With PET-MAD-S 1.6 (machine-learned potential), we obtain for the (11-20) surface of LiBaAlF6 in P312 (7.7 Å film) a γ_surf of 0.7 J m-2.